First-principles data

Formula	Space group	Case	Method	Energy of the lowest unoccupied surface state below the CBM [eV]	Mean of the two principal surface stresses (tension positive) [N/m]
CuMg2V2O8	P21/c	(10-1) face, outermost layer O, subsurface O and O	DFT (r2SCAN)	0.24	0.8
cadmium silicon phosphide chalcopyrite	-	(110) face, outermost layer P, subsurface CdSi	DFT (r2SCAN)	0.34	0.9